Simulation summary

[SevenNet-l3i5 (machine-learned potential)] In2GaAl2N5 (I-4m2): second-order elastic constant C44 = 103.9 GPa, Poisson's ratio (Hill) = 0.292, empirically estimated Vickers hardness = 11.37 GPa, polycrystalline longitudinal sound velocity = 6.856 km/s, transverse wave speed c_T in a polycrystalline solid = 3.713 km/s, θ_D^el = 526.4 K
[DFT-r2SCAN] ZrAu₂ (I4/mmm): formation energy = -0.64 eV atom⁻¹
[PBE0] Ag₂CaSnCl₆ (R3), cell parameters taken from Ag₂PbSnCl₆: calculated E_g^dir = 5.226 eV
[DFT-HSE06] Sr₆S₅Se (C2/m), biaxial ε_∥ = +0.75%, (001) plane (remark: without LO-TO splitting): highest optical phonon frequency at Γ = 236 cm⁻¹
[r²SCAN+SOC] Ba2Ag6SnPb (Amm2) (remark: doubtful: it includes the strain energy of another functional's geometry): formation energy = -0.26 eV atom⁻¹
[r²SCAN+rVV10] NbMoSeTe₃ (P3m1), biaxial ε_∥ = -1.5%, (0001) plane: lowest ω_opt(Γ) (< 0 if imaginary) = 22.36 cm⁻¹
[DFT-PBEsol] MnZn₂CoSe₄ (P-42m), under uniaxial strain of -0.75% in the [001] direction (remark: doubtful: a reported test of magnetic order or of stability may not show what is said of it): net spin moment = 0.25 μB/atom
[PET-MAD-S 1.6+D3(BJ) (machine-learned potential)] Na3HCl2 (P-3m1): formation energy = -1.52 eV atom⁻¹
[DFT-HSE06] AgZnIn₂ (Amm2) (remark: doubtful: it includes the strain energy of another functional's geometry): formation energy = 0.02 eV atom⁻¹
[DFT-PBEsol] Ba₃BiO (Pm-3m) (remark: without LO-TO splitting): highest optical phonon frequency at Γ = 215 cm⁻¹
[DFT-HSE06] LuGaSe2 (R-3m): formation energy = -1.37 eV atom⁻¹
[DFT-r2SCAN] Li₄Pd₄Ge (I4/mmm): volume per atom = 13.7 Å³ per atom
[DFT-PBEsol] ZrHfNiSi3 (Amm2): density of electronic states g(E) within roughly 0.2 eV on either side of the Fermi level = 0.576 states/eV per atom
[DFT-r2SCAN] Nb₄VMo (P-3m1): lattice parameter a = 4.522 angstrom, cell parameter along the c axis = 5.690 angstrom, calculated density = 8.546 g cm⁻³, average nearest-neighbour interatomic distance = 2.771 angstrom
[DFT-PBEsol] BaMgO₂ (P4/nmm): ε(0) = 22.0
[DFT-PBEsol] Ba₂NiHg (R3m): density of electronic states g(E) within roughly 0.2 eV on either side of the Fermi level = 0.871 states/eV per atom, ⟨v_F⟩ = 3.049 10⁵ m/s, G_H = 4.10 GPa, modulus of elasticity (Hill average) = 11.44 GPa, second-order elastic constant C11 = 35.96 GPa, second-order elastic constant C12 = 30.53 GPa